Computed values

Fe2Ge(10-10) slab [P-62m, No. 189], thickness t = 22.8 Å by PET-OMat-S (machine-learned potential) => γ_surf 1.60 J m-2
AlLa5Mg4(1 1 0) slab [P4/mmm, No. 123], thickness t = 5.5 Å by HSE12s (remark: doubtful: it includes the strain energy of another functional's geometry) => γ_surf 0.87 J m-2
Mo3Ti(1 1 0) slab [Fm-3m, No. 225], thickness t = 4.4 Å by LDA (remark: doubtful: it includes the strain energy of another functional's geometry) => γ_surf 3.04 J m-2
In2FeSe4(1 0 1) slab [I-42m, No. 121], thickness t = 10.3 Å by LDA (remark: doubtful: it includes the strain energy of another functional's geometry) => γ_surf 0.57 J m-2
Sc2Sb(1 0 1) slab [P4/nmm, No. 129], thickness t = 3.7 Å by SOGGA (remark: doubtful: it includes the strain energy of another functional's geometry) => γ_surf 1.58 J m-2
NiCaAsN(1 0 0) slab [P4/nmm, No. 129], thickness t = 7.3 Å by GGA-PBEsol => γ_surf 1.20 J m-2
Rh3ZrGe2(10-10) slab [P63/mmc, No. 194], thickness t = 7.3 Å by HSE06 (remark: doubtful: it includes the strain energy of another functional's geometry) => γ_surf 2.09 J m-2
AgGa2Al3 [C2/m], (010) surface, 8.7 Å film by HSE06 (remark: doubtful: it includes the strain energy of another functional's geometry) => γ_surf 0.71 J m-2